First-principles data

[Boltzmann equation in r2SCAN+U] tavorite-type Fe(SO4)F in C2/c (remark: without scattering by spins): lattice thermal conductivity anisotropy κ_max/κ_min at room temperature (r2SCAN+U, BTE) = 2.69, minimum over directions of the lattice thermal conductivity κ_l at room temperature from Boltzmann transport using r2SCAN with a Hubbard U correction = 1.98 W/(m K), κ_l,avg at room temperature from r²SCAN+U = 3.87 W/(m K)
[Boltzmann equation in r2SCAN+U] NiAsO3 in P1 (remark: without scattering by spins): lattice thermal conductivity anisotropy κ_max/κ_min at room temperature (r2SCAN+U, BTE) = 2.26, minimum over directions of the lattice thermal conductivity κ_l at room temperature from Boltzmann transport using r2SCAN with a Hubbard U correction = 4.02 W/(m K), κ_l,avg at room temperature from r²SCAN+U = 6.56 W/(m K)
[Boltzmann equation in r2SCAN+U] Sr2MnHfO6 in I4/m (remark: without scattering by spins): lattice thermal conductivity anisotropy κ_max/κ_min at room temperature (r2SCAN+U, BTE) = 1.10, minimum over directions of the lattice thermal conductivity κ_l at room temperature from Boltzmann transport using r2SCAN with a Hubbard U correction = 3.98 W/(m K), average lattice thermal conductivity at room temperature from the Boltzmann transport equation with r2SCAN+U = 4.12 W/(m K), average lattice thermal conductivity at room temperature for a grain size of 20 nm (r2SCAN+U) = 3.16 W/(m K)
[Boltzmann equation in r2SCAN+U] MnPd3O6 in Cmmm (remark: without scattering by spins): lattice thermal conductivity anisotropy κ_max/κ_min at room temperature (r2SCAN+U, BTE) = 1.53, minimum over directions of the lattice thermal conductivity κ_l at room temperature from Boltzmann transport using r2SCAN with a Hubbard U correction = 18.60 W/(m K), κ_l,avg at room temperature from r²SCAN+U = 23.4 W/(m K)
[Boltzmann equation in r2SCAN+U] α-CoV2O6 in C2/m (remark: without scattering by spins): lattice thermal conductivity anisotropy κ_max/κ_min at room temperature (r2SCAN+U, BTE) = 2.56, minimum over directions of the lattice thermal conductivity κ_l at room temperature from Boltzmann transport using r2SCAN with a Hubbard U correction = 2.63 W/(m K), average lattice thermal conductivity at room temperature from the Boltzmann transport equation with r2SCAN+U = 4.65 W/(m K), average lattice thermal conductivity at room temperature for a grain size of 50 nm (r2SCAN+U) = 3.6 W/(m K)
[Boltzmann equation in r2SCAN+U] Fe2GeO5 in P-1 (remark: without scattering by spins): lattice thermal conductivity anisotropy κ_max/κ_min at room temperature (r2SCAN+U, BTE) = 1.38, minimum over directions of the lattice thermal conductivity κ_l at room temperature from Boltzmann transport using r2SCAN with a Hubbard U correction = 7.22 W/(m K), average lattice thermal conductivity at room temperature from the Boltzmann transport equation with r2SCAN+U = 8.30 W/(m K), average lattice thermal conductivity at room temperature for a grain size of 50 nm (r2SCAN+U) = 3.8 W/(m K)
[Boltzmann equation in r2SCAN+U] Li3CuFe2O6 in C2/m (remark: without scattering by spins): lattice thermal conductivity anisotropy κ_max/κ_min at room temperature (r2SCAN+U, BTE) = 2.62, minimum over directions of the lattice thermal conductivity κ_l at room temperature from Boltzmann transport using r2SCAN with a Hubbard U correction = 4.38 W/(m K), κ_l,avg at room temperature from r²SCAN+U = 8.38 W/(m K)
[Boltzmann equation in r2SCAN+U] Cu5Cr2O10 in P-1 (remark: without scattering by spins): lattice thermal conductivity anisotropy κ_max/κ_min at room temperature (r2SCAN+U, BTE) = 1.90, minimum over directions of the lattice thermal conductivity κ_l at room temperature from Boltzmann transport using r2SCAN with a Hubbard U correction = 2.11 W/(m K), average lattice thermal conductivity at room temperature from the Boltzmann transport equation with r2SCAN+U = 2.79 W/(m K)
[Boltzmann equation in r2SCAN+U] FeAl2O4 in I41/amd (remark: without scattering by spins): lattice thermal conductivity anisotropy κ_max/κ_min at room temperature (r2SCAN+U, BTE) = 1.18, minimum over directions of the lattice thermal conductivity κ_l at room temperature from Boltzmann transport using r2SCAN with a Hubbard U correction = 13.40 W/(m K), κ_l,avg at room temperature from r²SCAN+U = 15.0 W/(m K)
[Boltzmann equation in r2SCAN+U] Cr6O11 in P-1 (remark: without scattering by electrons or spins): lattice thermal conductivity anisotropy κ_max/κ_min at room temperature (r2SCAN+U, BTE) = 1.46, minimum over directions of the lattice thermal conductivity κ_l at room temperature from Boltzmann transport using r2SCAN with a Hubbard U correction = 16.79 W/(m K), average lattice thermal conductivity at room temperature from the Boltzmann transport equation with r2SCAN+U = 20.39 W/(m K), average lattice thermal conductivity at room temperature for a grain size of 50 nm (r2SCAN+U) = 8.6 W/(m K)
[Boltzmann equation in r2SCAN+U] SrMnO2Br in Cmcm (remark: without scattering by spins): lattice thermal conductivity anisotropy κ_max/κ_min at room temperature (r2SCAN+U, BTE) = 6.42, minimum over directions of the lattice thermal conductivity κ_l at room temperature from Boltzmann transport using r2SCAN with a Hubbard U correction = 1.31 W/(m K), κ_l,avg at room temperature from r²SCAN+U = 4.39 W/(m K)
[Boltzmann equation in r2SCAN+U] Ca2FePtO6 in P2_1/c (remark: without scattering by electrons or spins): lattice thermal conductivity anisotropy κ_max/κ_min at room temperature (r2SCAN+U, BTE) = 1.13, minimum over directions of the lattice thermal conductivity κ_l at room temperature from Boltzmann transport using r2SCAN with a Hubbard U correction = 5.03 W/(m K), κ_l,avg at room temperature from r²SCAN+U = 5.27 W/(m K)
[Boltzmann equation in r2SCAN+U] BaGd2NiO5 in Immm (remark: without scattering by spins): lattice thermal conductivity anisotropy κ_max/κ_min at room temperature (r2SCAN+U, BTE) = 1.63, minimum over directions of the lattice thermal conductivity κ_l at room temperature from Boltzmann transport using r2SCAN with a Hubbard U correction = 2.29 W/(m K), average lattice thermal conductivity at room temperature from the Boltzmann transport equation with r2SCAN+U = 2.96 W/(m K), average lattice thermal conductivity at room temperature for a grain size of 50 nm (r2SCAN+U) = 2.2 W/(m K)
[Boltzmann equation in r2SCAN+U] NiSO4 in Cmcm (remark: without scattering by spins): lattice thermal conductivity anisotropy κ_max/κ_min at room temperature (r2SCAN+U, BTE) = 1.40, r2SCAN+U phonon thermal conductivity at room temperature in the direction of poorest heat conduction = 9.43 W/(m K), average lattice thermal conductivity at room temperature from the Boltzmann transport equation with r2SCAN+U = 10.71 W/(m K)
[Boltzmann equation in r2SCAN+U] Ba2YFe3O8 in P4/mmm (remark: without scattering by spins): lattice thermal conductivity anisotropy κ_max/κ_min at room temperature (r2SCAN+U, BTE) = 2.25, minimum over directions of the lattice thermal conductivity κ_l at room temperature from Boltzmann transport using r2SCAN with a Hubbard U correction = 2.50 W/(m K), κ_l,avg at room temperature from r²SCAN+U = 4.57 W/(m K)
[Boltzmann equation in r2SCAN+U] MnVO4 in Imma (remark: without scattering by spins): lattice thermal conductivity anisotropy κ_max/κ_min at room temperature (r2SCAN+U, BTE) = 3.97, minimum over directions of the lattice thermal conductivity κ_l at room temperature from Boltzmann transport using r2SCAN with a Hubbard U correction = 4.55 W/(m K), κ_l,avg at room temperature from r²SCAN+U = 12.32 W/(m K)
[Boltzmann equation in r2SCAN+U] Li5Ni2O2F5 in I4/mmm (remark: without scattering by spins): lattice thermal conductivity anisotropy κ_max/κ_min at room temperature (r2SCAN+U, BTE) = 1.33, minimum over directions of the lattice thermal conductivity κ_l at room temperature from Boltzmann transport using r2SCAN with a Hubbard U correction = 6.02 W/(m K), κ_l,avg at room temperature from r²SCAN+U = 7.36 W/(m K)
[Boltzmann equation in r2SCAN+U] CaVP2O7 in P-1 (remark: without scattering by spins): lattice thermal conductivity anisotropy κ_max/κ_min at room temperature (r2SCAN+U, BTE) = 1.64, minimum over directions of the lattice thermal conductivity κ_l at room temperature from Boltzmann transport using r2SCAN with a Hubbard U correction = 2.20 W/(m K), κ_l,avg at room temperature from r²SCAN+U = 2.95 W/(m K)
[Boltzmann equation in r2SCAN+U] BiMn2O6 in P-31m (remark: without scattering by spins): lattice thermal conductivity anisotropy κ_max/κ_min at room temperature (r2SCAN+U, BTE) = 1.64, minimum over directions of the lattice thermal conductivity κ_l at room temperature from Boltzmann transport using r2SCAN with a Hubbard U correction = 5.65 W/(m K), κ_l,avg at room temperature from r²SCAN+U = 8.07 W/(m K)
[Boltzmann equation in r2SCAN+U] Cu2WO5 in C2/m (remark: without scattering by spins): lattice thermal conductivity anisotropy κ_max/κ_min at room temperature (r2SCAN+U, BTE) = 2.53, minimum over directions of the lattice thermal conductivity κ_l at room temperature from Boltzmann transport using r2SCAN with a Hubbard U correction = 1.12 W/(m K), κ_l,avg at room temperature from r²SCAN+U = 1.73 W/(m K)
[Boltzmann equation in r2SCAN+U] MnSn(BO3)2 in R-3 (remark: without scattering by spins): lattice thermal conductivity anisotropy κ_max/κ_min at room temperature (r2SCAN+U, BTE) = 1.54, minimum over directions of the lattice thermal conductivity κ_l at room temperature from Boltzmann transport using r2SCAN with a Hubbard U correction = 8.01 W/(m K), average lattice thermal conductivity at room temperature from the Boltzmann transport equation with r2SCAN+U = 10.91 W/(m K), average lattice thermal conductivity at room temperature for a grain size of 20 nm (r2SCAN+U) = 4.01 W/(m K)
[Boltzmann equation in r2SCAN+U] K2NiO2 in I4/mmm (remark: without scattering by spins): lattice thermal conductivity anisotropy κ_max/κ_min at room temperature (r2SCAN+U, BTE) = 1.48, minimum over directions of the lattice thermal conductivity κ_l at room temperature from Boltzmann transport using r2SCAN with a Hubbard U correction = 3.27 W/(m K), κ_l,avg at room temperature from r²SCAN+U = 3.79 W/(m K)
[Boltzmann equation in r2SCAN+U] MnTi2O6 in C2/m (remark: without scattering by spins): lattice thermal conductivity anisotropy κ_max/κ_min at room temperature (r2SCAN+U, BTE) = 2.01, minimum over directions of the lattice thermal conductivity κ_l at room temperature from Boltzmann transport using r2SCAN with a Hubbard U correction = 9.37 W/(m K), κ_l,avg at room temperature from r²SCAN+U = 14.31 W/(m K)
[Boltzmann equation in r2SCAN+U] CaLaMnNbO6 in Pc (remark: without scattering by spins): lattice thermal conductivity anisotropy κ_max/κ_min at room temperature (r2SCAN+U, BTE) = 1.19, r2SCAN+U phonon thermal conductivity at room temperature in the direction of poorest heat conduction = 2.10 W/(m K), average lattice thermal conductivity at room temperature from the Boltzmann transport equation with r2SCAN+U = 2.32 W/(m K)